DFT results

Crystal & Space group & Functional & Density [g/cm³] & Mean distance to the nearest neighbour [Å] & Lattice constant b [Å] & Mean distance from Te to its 3 nearest neighbours [Å] \\
\hline
O3 Pd1 Te1 & C2/m & rVV10 & 6.462 & 1.978 & 7.144 & 1.973 \\